Simulation summary

At the r²SCAN level, the complex formed by a Sr-on-Hf substitution and a Sr-on-Hf substitution in monoclinic HfO2 (#14) (remark: the host may rearrange around Sr_Hf–Sr_Hf(0)) shows a metastable (-/0) charge transition level above the VBM of 0.38 eV.